Simulation summary

At the GGA-PBEsol level, Nb3Ga (space group P42/n) shows a shear modulus of 49 GPa and a Young's modulus of 136 GPa.
At the r²SCAN level, the (100) surface of BaCu3Si2 (space group C2/m) shows a surface energy of 0.82 J/m².
According to r²SCAN+rVV10, the (112) LiLaBi2 surface (space group P4/nmm) has a surface energy of 0.82 J/m².
At the r²SCAN level, MgBeSn2P4 (space group I-4) shows a calculated band gap of 1.45 eV.
At the r²SCAN level, the (0001) ScInTe2 surface (space group R-3m) shows an ionization potential of 3.66 eV.
At the r²SCAN level, Heusler Co2MnGa shows a shear modulus of 103 GPa and a Young's modulus of 261 GPa.
At the r²SCAN+rVV10 level, Er3NiSn2 (space group Pnma) shows an energy of formation of -0.76 eV per atom.
Experiment gives AgSbSe2 (Fm-3m) a band gap of 0.58 eV (298 K). According to HSE, AgSbSe2 (space group Pnma) has a calculated band gap of 1.54 eV.
According to r²SCAN, Sr8Mg40Ge16B (space group Fmmm) (nonmagnetic calculation) has an energy of formation of -0.29 eV per atom.
At the r²SCAN level, BiTiNbO6 (space group Pna21) shows a bulk modulus of 138 GPa.
According to r²SCAN, the (001) Ti4CO5 surface (space group C2/m) (slab: large) has an adsorption energy of H by r2SCAN of -0.71 eV.
According to r²SCAN+rVV10, Sn24Ge7VTe32 (space group R3m) has a volume of 31.0 Å³ per atom.
According to r²SCAN, Y3Co8Sn4 (space group P63mc) has a volume of 17.1 Å³ per atom.
According to RPBE, the (001) surface of Ti3Tc2Al (space group P4/mmm) has an adsorption energy of OH by RPBE of -1.55 eV, an adsorption energy of Cl by RPBE of -2.14 eV and an adsorption energy of Cl less that of OH by RPBE of -0.598 eV.
According to rev-vdW-DF2, Nb3SeI3Br4 (space group P3m1) has a density of 5.68 g/cm³ and an energy above competing phases of 14 meV/atom.
According to GGA-PBEsol, the (10-10) MAX-phase Nb2GaC surface has a surface energy of 2.22 J/m².